formula; space group; case; theory; result
NaAlSn5 intermetallic; P1; temperature: 900, bands: hse06, carriers: holes, doping: 19; perturbation theory (r²SCAN); electronic permittivity, as AMSET was given it 16.5
Pt3S2Se; C2/c; -; r²SCAN; formation energy -0.47 eV/atom
Al2AsGeK; P63mc; -; r²SCAN+rVV10; volume 24.1 Å³/atom
MgBe4Te4S; R3m; -; r²SCAN+rVV10; formation energy -0.70 eV/atom